Computed values

[ωB97M-V/SMD//B3LYP-D4] aqueous-phase hydrolysis of the Si-Ge linkage by water in the SiF3-Ge(GeH3)3 cluster representing SiGe, in neat water with 3 additional explicit waters, associative route (remark: this method missed its lab check; in ωB97M-V/SMD it lies below a neighboring minimum, so is no barrier from that side): Gibbs energy of the third transition state relative to the separated reactants (H transfer, 25 °C) = 48.2 kJ/mol
[HSE06] HfZrO4 (Pc), Al on Hf's site next to N on O's site, polar orthorhombic phase, Hf and Zr in alternate (001) planes, charge -1, spin 1/2, on the O site with 2 Hf and 1 Zr at a mean 2.11 Å, about C1 symmetry, nucleus: O with 2 Zr at 2.04 to 2.14 Å and 1 Hf at 2.13 Å, 2.89 Å from the atom with the most spin (remark: this charge is never the stable one): isotropic ¹⁷O hyperfine coupling a = -7.74 MHz, axial ¹⁷O hyperfine coupling b (A∥ = a + 2b) = -3.26 MHz, quadrupole coupling eQVzz/h of ¹⁷O = 1.78 MHz, field-gradient asymmetry η = 0.87, net spin on the atom (in its Voronoi cell) = 0.018 electrons, net s spin on the atom (in its PAW sphere) = 0.001 electrons
[rev-vdW-DF2] reaction RuCp2* → Ru(cyclo[CCHCHCHCH])(Cp)* + H* on Al-terminated RuAl(100) precovered with 14.9 Al per nm², surface cell area 1.61 nm² (remark: the layer is metastable; DFT didn't follow the whole path): C-H distance in the transition state (breaking bond) = 1.65 Å, magnitude of the transition state's imaginary frequency (rigid slab) = 922 cm-1, net Bader charge on the adsorbate in the transition state = -2.35 e
[CCSD(T)//ωB97X-D3(BJ)] gas-phase dissociative electron attachment e⁻ + GaMe3(PH3) → GaMe2(PH3)⁻ (as loosely held pieces) + CH3 (remark: not checked against measurements): thermochemical threshold energy at 0 K = 2.37 eV
[r2SCAN] a-InGaZnO (In:Ga:Zn = 1:1:2), H atom (neighbours Zn at 1.61 Å (which has 3 O), Ga at 1.76 Å (4 O); nearest O at 2.36 and 2.46 Å) at interstitial H (charge -1; as H on metal; nearest metals Zn at 1.6 Å, Ga at 1.8 Å, Zn at 2.9 Å, Ga at 3.0 Å and Ga at 3.3 Å) (remark: such values missed their lab check, which had only other elements; a learned potential made the glass; usually not the lowest form at this charge; includes a lasting rearrangement of the glass): quadrupole coupling C_Q of ²H = 0.087 MHz, field-gradient asymmetry η = 0.13
[r2SCAN] a-InGaZnO (In:Ga:Zn = 3:2:1), O atom (bonded to 2 Ga and 2 Zn; to 2 Ga and 1 Zn without the defect; 2.42 Å from the defect) at interstitial H (charge -1; as H on metal; nearest metals Ga at 1.7 Å, Zn at 1.7 Å, Ga at 2.4 Å, In at 2.9 Å and In at 2.9 Å) (remark: not checked against measurements; a learned potential made the glass; usually not the lowest form at this charge; without the cell's charged background, about 0.2 eV higher per unit of positive charge; with the core hole its sign may differ): initial-state O 1s binding-energy shift (relative to its element's mean in the defect-free film) = 0.06 eV, initial-state O 1s binding-energy shift (relative to the same atom without the defect) = 0.00 eV
[r2SCAN] a-GaZnO (Ga:Zn = 1:2), O atom (bonded to 4 Zn; 3.53 Å from the defect) at interstitial H (charge -1; as H on metal; nearest metals Zn at 1.7 Å, Zn at 1.8 Å, Zn at 1.9 Å, Zn at 2.6 Å and Zn at 3.3 Å) (remark: not checked against measurements; a learned potential made the glass; usually not the lowest form at this charge; without the cell's charged background, about 0.2 eV higher per unit of positive charge; with the core hole its sign may differ): initial-state O 1s binding-energy shift (relative to its element's mean in the defect-free film) = -0.48 eV, initial-state O 1s binding-energy shift (relative to the same atom without the defect) = -0.05 eV
[rev-vdW-DF2] reaction Mo(CH2CHCH2)Cp(CO)2* → Mo(CH2CCH2)Cp(CO)2* + H* on Mo(321) precovered with 1.8 CH2CHCH2 per nm², surface cell area 1.67 nm² (remark: this method missed its lab check on clean surfaces' barriers; the layer rearranges into a higher form than its reference, and a lower one may exist; the search may have missed a lower arrangement of the layer): energy of the transition state relative to the gas-phase reactant = -4.21 eV
[HSE06 on r2SCAN+rVV10 geometries] wz-AlN:Ca,Ge with 16.7% Ca and 16.7% Ge as percentages of all cation sites, σ = 0, Al32Ca8Ge8N48 SQS (one configuration), lowest path found for P reversal of 48 f.u., no constraint on the path (remark: not checked against measurements): switching barrier = 57.9 meV per formula unit
[binary-encounter-Bethe (BEB) theory on Hartree-Fock orbitals with an ωB97M-V threshold] gaseous Sb4, name: tetraantimony (remark: this method missed its lab check): peak total electron-impact ionization cross section = 21.5 Å²
[HISS] O vacancy plus H close to the interface between Al2O3 and the (0001) face of GaN, GaN(000-1)/a-Al2O3, N face, interface 2, distance 1.1 Å into a-Al2O3 (remark: one site in one model; the defect moves or rebonds away from this site; a lower structure may be missing; the passivant doesn't stay bonded at the defect; includes a wider rearrangement of the stack; its depth differs with its charge; not checked against measurements): binding energy (positive if bound) relative to a free H atom (charge +2 before and after) = -0.69 eV
[CCSD(T)//ωB97X-D3(BJ)] the gas-phase protolysis Ir(CH2CHCHCH2)Cp + HCOOH → Ir(CH2CHCHCH2)(HCOO) + CpH (remark: the same calculation in ωB97M-V missed its lab check on transition metals' reaction enthalpies): reaction enthalpy at 298 K = 126.2 kJ/mol
[r2SCAN+rVV10] (allyl)(cyclopentadienyl)palladium adsorbed on bare Cu(111), coverage 1.14 per nm², intact (remark: partly dissociated, with a bond stretched by over 18%): deformation energy of the surface = 0.36 eV, deformation energy of the adsorbate = 4.93 eV, interaction energy of the deformed adsorbate and surface = -7.16 eV, nonlocal dispersion term of the adsorption energy = -0.94 eV
[optB88-vdW//rev-vdW-DF2] the reaction CH3CH2CH* → CH3CH2C* + H* on Al-terminated D023-ZrAl3(110) (remark: not checked against measurements): reaction energy (each species adsorbed separately) = 0.55 eV
[r2SCAN on HSE06 geometries] c-In2O3, As at the O position (As_O), charge +2, spin 1/2, about C1 symmetry, nucleus: O with 4 In at 2.12 to 2.25 Å, 2.95 Å from the atom with the most spin (remark: this charge is never the stable one): quadrupole coupling eQVzz/h of ¹⁷O = 1.98 MHz, net spin on the atom (in its Voronoi cell) = 0.061 electrons
[r2SCAN] antiferrodistortive SrTiO3, Cu at the Ti position (Cu_Ti), total magnetic moment 1 μB for q = +2 and 0 μB for q = +1 (remark: depends on the cell's size; may include a distortion of the host itself; from an extrapolated curve; such barriers missed their lab check, and real ones can be far lower): Marcus capture barrier (electron capture at charge +2) = 0.60 eV, classical capture barrier from the configuration-coordinate curves (hole capture at charge +1) = 0.16 eV, Marcus capture barrier (hole capture at charge +1) = 0.17 eV
[HSE06] Ga on Sn's site in free-standing monolayer SnSe (puckered) (remark: such sites, shapes and spins missed their lab check): net spin moment (charge +1) = 0.0 μB, distance from the Ga atom to its nearest neighbour, Se (charge +1) = 2.42 Å, Bader charge of the Ga atom (charge +1) = 1.12 e, net spin moment (charge 0) = 1 μB, distance from the Ga atom to its nearest neighbour, Se (charge 0) = 2.48 Å, Bader charge of the Ga atom (charge 0) = 0.79 e
[RPBE//rev-vdW-DF2] the reaction BH3* → BH2* + H* on Rh(211) precovered with 1.7 acac per nm², 1.78 nm² cell, acac: acetylacetonate (remark: the clean surface's cell may differ in width): energy of the transition state less that on the clean surface, both relative to the gas = 0.14 eV
[LAK on r2SCAN geometries] underdense amorphous InGaZnO4 of density 5.24 g/cm³, Zn atom (neighbours O at 1.86 and 2.00 Å; H at 1.64 Å; nearest metal Ga at 2.74 Å; 1.59 Å from the defect) at an O vacancy holding one H (charge 0; as H on metal; the missing O was bonded to 2 Ga and 1 Zn; nearest metals Zn at 1.6 Å, Ga at 1.9 Å, Ga at 2.7 Å, Zn at 2.8 Å and Zn at 3.6 Å) (remark: not checked against measurements; a learned potential made the glass; the isotropic part lacks core polarization; this form is never the stable one in HSE06): isotropic ⁶⁷Zn hyperfine coupling = -4.8 MHz, principal ⁶⁷Zn hyperfine value (smallest in size) = -12.6 MHz, principal ⁶⁷Zn hyperfine value (middle in size) = 13.7 MHz, principal ⁶⁷Zn hyperfine value (largest in size) = -15.6 MHz
[RPBE] Sb/Al(111) (single adatom, B step, triangular microfacet) (remark: not checked against measurements): adsorption energy at the step's foot, from the free atom (negative if bound) = -2.990 eV
[transition-state theory on PBEsol with r2SCAN+rVV10's prefactor] a single Rh adatom at an A step (with a square microfacet) of Ag(111) (remark: the same calculation in r2SCAN+rVV10 missed its lab check on barriers; the adatom is metastable, as it's lower once it enters or rearranges the surface): rate per path of hopping along the step's foot (25 °C) = 180 s⁻¹, rate per path of hopping along the step's foot (100 °C) = 22000 s⁻¹, rate per path of hopping along the step's foot (250 °C) = 5.1e+06 s⁻¹, rate per path of hopping along the step's foot (400 °C) = 1e+08 s⁻¹
[DD-PBE0 on HSE06 geometries] Ge, substitutional Pt (Pt_Ge), at the measured lattice, charge +1, spin 1/2, about C3v symmetry, nucleus: Ge with 4 Ge at 2.45 to 2.46 Å, 6.21 Å from the atom with the most spin, mean of 3 alike (remark: sensitive to the k-mesh): net spin on the atom (in its Voronoi cell) = 0.019 electrons
[PBEsol] tetragonal P42/nmc ZrO2 with Sn substituting 6.25% of the cations, epitaxially strained to the (001) plane of the polar phase at 0% biaxial strain, in its own lowest-energy orientation, single Zr30Sn2O64 SQS (remark: the same calculation in r2SCAN+rVV10 missed its lab check): mean static permittivity (at fixed strain) = 59.8, static permittivity normal to the film (at fixed strain, with its fourfold axis in the film's plane) = 83.5, lowest principal static permittivity (at fixed strain) = 19.4, middle principal static permittivity (at fixed strain) = 68.4, highest principal static permittivity (at fixed strain) = 91.6
[harmonic transition-state theory on rev-vdW-DF2] CH3C(CH3)CH3* → CH3C(CH2)CH3* + H* on Si-terminated tetragonal WSi2(112) with 14.5 preadsorbed Si atoms/nm², surface cell area 1.24 nm² (remark: this method missed its lab check on clean surfaces' barriers; the surface itself rearranges; an adsorbed state may be short-lived; the layer rearranges into a lower form than its reference; the search may have missed a lower arrangement of the layer): log10 of the backward rate constant in s⁻¹ (300 °C, per site at unit coverages) = -6.0
[G0W0@ωB97X-D3(BJ)//ωB97X-D3(BJ)] gaseous MoCl(NH2), name: amidochloromolybdenum (remark: not checked against measurements): binding energy of occupied level 1 (counted from the highest, with levels of like energy grouped) = 8.2 eV, binding energy of occupied level 2 (counted from the highest, with levels of like energy grouped) = 8.4 eV, binding energy of occupied level 3 (counted from the highest, with levels of like energy grouped) = 9.1 eV, binding energy of occupied level 4 (counted from the highest, with levels of like energy grouped) = 9.3 eV, binding energy of occupied level 5 (counted from the highest, with levels of like energy grouped) = 10.6 eV, binding energy of occupied level 6 (counted from the highest, with levels of like energy grouped) = 11.1 eV
[r2SCAN] InGaZnO4 (space group R3m) doped with 1.4×10²¹ cm⁻³ B on 11.1% of the Ga sites, layered Ga/Zn ordering, periodically repeated neutral impurities of Cs symmetry, r2SCAN lattice of the pure host crystal, spin-orbit coupling not included (remark: not checked against measurements): theoretical band gap of the undoped host = 1.749 eV
[HSE06] rutile GeO2 (P42/mnm), interstitial Ag, in the lowest form on its migration path (remark: the supercell may bias an open shell's anisotropy; not checked against measurements): lowest principal value of the elastic dipole (positive if it expands the crystal) (charge +2, Fermi level at the valence band top) = 17.1 eV, middle principal value of the elastic dipole (positive if it expands the crystal) (charge +2, Fermi level at the valence band top) = 34.3 eV, highest principal value of the elastic dipole (positive if it expands the crystal) (charge +2, Fermi level at the valence band top) = 46.8 eV
[ωB97M-V//r2SCAN+rVV10 with a CCSD(T) cluster correction] α-cristobalite SiO2(101) with 4.9 F per nm², ligand transfer F* + SnCl4 → Cl* + SnFCl3, which hands Cl to a top Si atom (originally bonded to 3 O and 1 F), 1.63 nm² cell (remark: not checked against measurements): adsorption energy before reaction (negative if bound) = -0.37 eV, reaction energy (from the separated reactants to the separated products) = 0.92 eV, reaction energy (from the separated reactants to the adsorbed products, before desorption) = 0.47 eV, desorption energy of the gaseous product = 0.46 eV
[HISS] Ge on Ga's site with added H near the interface of SiO2 on the polar faces of GaN, 3.2 Å into the GaN from its (0001) gallium-face interface with SiO2 (interface 1) (remark: one site in one model; not checked against measurements): binding energy (positive if bound) relative to a free H atom (charge +1 before and after) = 0.68 eV, binding energy (positive if bound) relative to a free H atom (charge 0 before and after) = 0.27 eV, binding energy (positive if bound) relative to a free H atom (Fermi level at the VBM of GaN) = 3.55 eV, binding energy (positive if bound) relative to a free H atom (Fermi level at mid-gap of GaN) = 1.53 eV, binding energy (positive if bound) relative to a free H atom (Fermi level at the CBM of GaN) = 0.27 eV
[PBE0-D3(BJ)/SMD//B3LYP-D4] cleavage of the Si–N bond of the silicon nitride cluster model Si(OH)3-NHSiH3 by H3PO4 in aqueous solution, microsolvated by 6 extra waters, 1 mol/L etchant, associative route (remark: this method missed its lab check): Gibbs energy of the reactant complex relative to the separated reactants (25 °C) = 11.7 kJ/mol, Gibbs energy of the first transition state relative to the separated reactants (Si-O forms, 25 °C) = 38.4 kJ/mol, Gibbs energy of the intermediate relative to the separated reactants (adduct, 25 °C) = 4.5 kJ/mol, Gibbs energy of the second transition state relative to the separated reactants (Si-N breaks, 25 °C) = 29.9 kJ/mol, Gibbs energy of the product complex relative to the separated reactants (25 °C) = -29.7 kJ/mol
[harmonic transition-state theory on optB88-vdW//rev-vdW-DF2] the reaction Ti(N(CH3)2)2Cl2* → Ti(CH3NCH2)(N(CH3)2)Cl2* + H* on Al-terminated γ-TiAl(110) precovered with 3.7 N(CH3)2 per nm², 1.37 nm² cell (remark: the same calculation in rev-vdW-DF2 missed its lab check on clean surfaces' barriers; the program warned about an electronic state; no saddle was found on the path; may be too fast, as any rise to the separated fragments isn't counted): log10 of the forward rate constant in s⁻¹ (200 °C) = -1.9, log10 of the forward rate constant in s⁻¹ (300 °C) = 0.9, log10 of the forward rate constant in s⁻¹ (400 °C) = 2.9, log10 of the reaction probability per collision from the gas (300 °C, if the layer doesn't block it) = -10.0
[ωB97X-D3(BJ)] reactant complex of the gas-phase protolysis Co(tmeda)Cl2 + (CH3)2NNH2 → Co(CH3N(CH3)NH)(tmeda)Cl + HCl, quartet; tmeda: tetramethylethylenediamine: entropy at 298 K and 1 bar relative to the separated reactants = -196.6 J/(mol K), total Hirshfeld charge on the first reactant's atoms = -0.11 e, net spin population on the first reactant's atoms = 2.94